GFN1-xTB (tight binding) run on wurtzite cuprous chloride, -3% uniaxial strain along [11-20] finished: energy relative to the unstrained cell = 2.057 meV/atom, uniaxial stress, positive in tension = -1.017 GPa